Calculations on the ligand transfer Cl* + HBr → Br* + HCl, which hands Br to a top Ni atom (originally bonded to 5 Cl) on NiCl2(10-14) facet (1.44 nm² cell) with rev-vdW-DF2//r2SCAN+rVV10 (remark: r2SCAN+rVV10 missed its lab check on barriers; the saddle may be that of another motion) yield an activation barrier (from the adsorbed state) of 1.15 eV, a transition-state energy (relative to the separated reactants) of 0.82 eV and a reverse barrier (from the adsorbed products) of 0.18 eV.
Calculations on CH3CH(CH3)OH* on Br-precovered Mo(110), 5.3 Br nm⁻² (1.12 nm² cell) with rev-vdW-DF2 (remark: the layer rearranges into a higher form than its reference, and a lower one may exist) yield a net Bader charge on the adsorbate of 0.01 e, a work function change on adsorption of -0.60 eV and a highest harmonic wavenumber of the adsorbate of 3461 cm-1.
Calculations on a C atom (bonded to H and 2 C; one of 9 alike) of intact adsorbed Mo(C6H6)2 on Ru(0001), with a quarter layer of O in hcp hollows (2×2) (coverage 0.99 per nm²) with r2SCAN ΔSCF on r2SCAN+rVV10 geometries (remark: not checked against measurements; partly dissociated, with a bond stretched by over 18%; at best metastable, as a reacted form is lower; a bond of the surface opens) yield a core-level C 1s binding-energy shift (relative to C bonded to H, 2 C and Mo in gaseous Mo(C6H6)2, after adding the adsorbate-free surface's work function) of -0.57 eV, an initial-state part of the C 1s shift (relative to C bonded to H, 2 C and Mo in gaseous Mo(C6H6)2, after adding the adsorbate-free surface's work function) of 1.55 eV and a final-state (screening) part of the C 1s shift (relative to C bonded to H, 2 C and Mo in gaseous Mo(C6H6)2, after adding the adsorbate-free surface's work function) of -2.12 eV.
With r2SCAN+rVV10, we obtain for the reaction O-AlMe2* + glycol → O-AlMe(OCH2CH2OH)* + CH4 (co-reactant's ligand exchange; following O-H* + AlMe3 → O-AlMe2* + CH4; the grafted Al is bonded to one O and one OH of the surface) on α-cristobalite SiO2(101) at a hydroxyl coverage of 4.9 nm⁻² (one OH per silanol Si) (1.63 nm² cell) (remark: not checked against measurements) a reaction energy (from the separated reactants to the separated products) of -1.73 eV, a reaction energy (from the separated reactants to the separated products, at the best site found) of -2.42 eV, a reaction energy (from the separated reactants to the adsorbed products, before desorption) of -1.86 eV and a desorption energy of the gaseous product of 0.13 eV.
Calculations on the reaction Zn-O + H2O → Zn-OH + H-O of one molecule with one Zn-O bond in non-crystalline ZnSnO3 (at one 2.06 Å bond picked as typical, with the attacked Zn bonded to 4 O, and the leaving O to 3 Zn and 1 Sn at angles of 86°, 109° and 118° to the bond) with rev-vdW-DF2 on r2SCAN+rVV10 geometries (remark: not checked against measurements; a learned potential made the glass; other bonds change too; the search is unsure in glasses with a metal) yield an energy of the molecule beside the bond before it reacts (relative to the free gas and the empty glass) of 0.80 eV.
With RPBE//r2SCAN+rVV10, we obtain for the etch step (*N)SiF3 + CF4(g) → *N(CF3) + SiF4(g) (CF4 breaking the last Si-N back bond; once the site has reacted with 2 HF) on amorphous Si3N4 with 4.3 F and 4.3 NH per nm² (at the Si that starts bonded to F at 1.57, F at 1.58, F at 1.58 and N at 1.67 Å, whose 1.67 Å bond breaks, 1.16 nm² cell) (remark: r2SCAN+rVV10 missed its lab check on barriers; a structure isn't fully relaxed; its edge-sharing tetrahedra may be unusually reactive; one patch of a glass that a learned potential made; one site of one small amorphous model; the surface is metastable, as it has a lower form) an activation barrier (from the adsorbed state) of 3.79 eV, a transition-state energy (relative to the separated reactants) of 3.91 eV, a reverse barrier (from the adsorbed products) of 4.36 eV and an overall barrier (largest rise from any state to a later one, desorption included) of 3.91 eV.
With PBEsol + non-self-consistent spin-orbit coupling on rescaled r2SCAN geometries, we obtain for an isolated 0.48 nm thick (110) slab of zirconium disilicide in Cmcm (8 atomic layers, both faces Si-terminated and cut 0.37 Å above the next Si layer, 300 K, current along [001]) (remark: not checked against measurements; partly reconstructed from the ideal cut) a ballistic conductance per width of 3.06 G₀/nm, a ballistic conductance per cross-sectional area of 0.501 ×10¹⁵ S/m², a ratio to the bulk's ballistic conductance per area of 1.33 and a ratio to the bulk's conductivity (at the same constant relaxation time) of 1.07.
Calculations on Si on Ga's site with added H near the interface of Si3N4 on the polar faces of Al0.25Ga0.75N (3.2 Å into the Al0.25Ga0.75N from interface 1, the metal face, (0001), of Al0.25Ga0.75N against Si3N4) with HISS (remark: one site in one model; the passivant doesn't stay bonded at the defect; its depth differs with its charge; the same calculation in HSE06 missed its lab check) yield a transition level above valence band of Al0.25Ga0.75N (+2/+1) of 3.19 eV and a transition level above valence band of Al0.25Ga0.75N (+1/0) of 3.37 eV.
Calculations on La on Sb's site in stibnite Sb2S3 in Pnma (on the 4c site with 6 S neighbours at a mean 2.84 Å, in the growth that favours it most, with chemical potentials relative to the elements of -5.53 eV for La and 0 eV for Sb) with r2SCAN+rVV10 with HSE06 band edges (remark: a lower state may be missing; not checked against measurements) yield a formation energy with Fermi level at valence band top (charge +2) of -0.60 eV, a formation energy with Fermi level at valence band top (charge 0) of 0.20 eV, a formation energy with Fermi level at valence band top (charge -2) of 3.40 eV and a formation energy with Fermi level in mid gap of 0.20 eV.
With DD-PBE0 on HSE06 geometries, we obtain for the N_O–N_O center in rutile tin(IV) oxide (charge +2, spin 1, about C1 symmetry, nucleus: O with 3 Sn at 2.06 Å, 3.61 Å from the atom with the most spin) an isotropic ¹⁷O hyperfine coupling a of -6.46 MHz, an axial ¹⁷O hyperfine coupling b (A∥ = a + 2b) of -2.47 MHz, a quadrupole coupling eQVzz/h of ¹⁷O of 6.60 MHz and a net spin on the atom (in its Voronoi cell) of 0.031 electrons.
Calculations on the reaction 1/2 ZrSi2(s) + SiH2Cl2(g) → 2 Si(s) + 1/2 ZrCl4(g) + H2(g) with RPBE//rev-vdW-DF2 (remark: this method missed its lab check, putting depositions too far uphill) yield an electronic reaction energy of -0.38 eV, a reaction free energy with each gas at 1 bar (200 °C) of -0.63 eV, a reaction free energy with each gas at 1 bar (300 °C) of -0.67 eV and a reaction free energy with each gas at 1 bar (400 °C) of -0.72 eV.
Calculations on antipolar orthorhombic (Pbca) Hf0.5Zr0.5O2 with Sn on 6.25% of the cation sites (clamped to the polar phase's (001) plane at -2% biaxial strain, in its own lowest orientation, one quasi-random Hf15Zr15Sn2O64 cell) with HSE06 on r2SCAN+rVV10 geometries (remark: not checked against measurements) yield a highest filled level relative to the polar Pca21 film's (aligned at the anions) of -0.12 eV and a lowest empty level relative to the polar Pca21 film's (aligned at the anions) of -0.21 eV.
With PBEsol on rescaled r2SCAN geometries, we obtain for an unsupported nanowire of diameter 0.87 nm with its axis along [0001], made of niobium disilicide in P6_222 (27 atoms per repeat, as Nb9Si18) (remark: this method missed its lab check on elements' work functions; partly reconstructed from the ideal cut) a work function of 4.20 eV.
With r2SCAN, we obtain for a Zn atom (bonded to 4 O; 3.18 Å from the defect) at interstitial H (charge +1; as a hydroxyl; nearest metals Zn at 2.3 Å, Zn at 2.5 Å, In at 2.6 Å, In at 2.9 Å and Zn at 2.9 Å) in amorphous InZnO_x (In/Zn = 1/3) (remark: not checked against measurements; a learned potential made the glass; includes a lasting rearrangement of the glass; without the cell's charged background, about 0.2 eV higher per unit of positive charge; with the core hole its sign may differ) an initial-state Zn 1s binding-energy shift (relative to its element's mean in the defect-free film) of -0.09 eV and an initial-state Zn 1s binding-energy shift (relative to the same atom without the defect) of 0.07 eV.
Calculations on the gas-phase abstraction SiH(N(CH3)2)3 + F → SiH(N(CH2)(CH3))(N(CH3)2)2 + HF with r2SCAN-D4//ωB97X-D3(BJ) yield a reaction enthalpy at 298 K of -193.3 kJ/mol.
With ωB97M-V//ωB97X-D3(BJ), we obtain for the homogeneous gas-phase silylation step IrCl(CO)3 + SiH2Cl2 → Ir(SiHCl2)(CO)3 + HCl (remark: not checked against measurements) a transition-state enthalpy at 298 K (relative to the separated reactants, singlet path, step 1 of 2) of 15.1 kJ/mol.
Calculations on an In atom (bonded to 5 O at 2.03 to 2.29 Å; 2.7 Å from the defect's centre; 1.3 Å into the amorphous InGaZnO4 from the interface) at an O vacancy (charge +2; 2.4 Å into the amorphous InGaZnO4 from the interface) in a stack of bilayer of a-HfO2 on top of a-InGaZnO4 with r2SCAN ΔSCF on HSE06 geometries (remark: atoms' shifts narrowly missed their lab check; one small model of the interface; includes a wider rearrangement of the stack; atoms move off their sites) yield a core-level In 3d binding-energy shift (relative to the mean line inside the amorphous InGaZnO4 without the defect) of 0.28 eV.
With RPBE, we obtain for a single Ni adatom on 3% biaxially tensile-strained Ag(111) (remark: not checked against measurements) a hopping diffusion barrier in the easiest direction of 0.041 eV.
With rev-vdW-DF2, we obtain for Co at the Ir(111)/bilayer graphene coincidence interface (one solute atom per 0.83 nm², matched at 13:16 surface cells, rotated by 13.9°, graphene strained by -0.5% and -0.5%) (remark: the same calculation in r2SCAN missed its lab check; an idealized interface, with no sites tried inside the graphene) a Rice-Wang change in the work of separation per solute atom (negative if embrittling) (solute on the graphene fracture surface) of 4.22 eV.
Calculations on S at the asymmetric 35.4° grain boundary (1 -4 1)/(-11 -4 5) (Σ27) in L12 Al3Sc (lowest arrangement found, 1.88 solute atoms per nm²) with PBEsol (remark: not checked against measurements; the solute changed the boundary's structure; counted from an added atom in the bulk, though it's lower there on a host's site; a lower structure may exist) yield a segregation energy from an interstitial site in bulk Al3Sc (negative if bound) (mean per solute atom) of -3.60 eV.
With r2SCAN on r2SCAN+rVV10 geometries, we obtain for a Ga atom (in Cl2Ga; bonded to 2 Cl, and to Co and Si of the surface) of reacted GaCl3 (split into Cl2Ga (on Co and Si) and Cl (on Co and Si)) on bare CoSi2(111), ending in a Si-Co-Si trilayer (coverage 0.91 per nm²) (remark: other products may be lower) a Bader charge of Ga (ground state) of 0.92 e, a Bader charge of Ga (with the core hole, counting its charge) of 0.86 e and an adsorbate's gain of Bader electrons with the core hole (which overstates the charge transfer) of 0.99.
With G0W0@ωB97X-D3(BJ)//ωB97X-D3(BJ), we obtain for gaseous SiF3(OtBu) (name: (tert-butoxy)trifluorosilane) (remark: not checked against measurements) a binding energy of occupied level 16 (counted from the highest, with levels of like energy grouped) of 20.5 eV, a binding energy of occupied level 17 (counted from the highest, with levels of like energy grouped) of 23.1 eV, a binding energy of occupied level 18 (counted from the highest, with levels of like energy grouped) of 25.8 eV, a binding energy of occupied level 19 (counted from the highest, with levels of like energy grouped) of 32.0 eV, a binding energy of occupied level 20 (counted from the highest, with levels of like energy grouped) of 37.7 eV and a binding energy of occupied level 21 (counted from the highest, with levels of like energy grouped) of 38.5 eV.
With r2SCAN+rVV10, we obtain for one adsorbed tungsten atom at a step with a triangular microfacet (B type) on the (111) surface of aluminum (remark: the adatom is metastable, as it's lower once it enters or rearranges the surface; the adatom is partly embedded, or the surface buckles under it) a distance to the nearest Al atom (at the step's foot) of 2.48 Å and a magnitude of its Hirshfeld spin moment (at the step's foot) of 0.00 μB.
With PBEsol, we obtain for polar orthorhombic (Pca21) ZrO2 with In on 6.25% of the cation sites and compensating vacancies on 1.56% of the O sites ((111) film at 0% biaxial strain, one quasi-random Zr30In2O63 cell, uniform polarization reversal through the tetragonal structure) (remark: the same calculation in r2SCAN+rVV10 missed its lab check; real films switch at far lower fields) an intrinsic coercive field from the path's steepest slope (forward) of 8.0 MV/cm and an intrinsic coercive field from the path's steepest slope (backward) of 8.4 MV/cm.